[PBEsol] Ni5AgIn9 (P31m), +1% biaxial strain in the (0001) plane (remark: doubtful): elastic strain energy = 2.377 meV/atom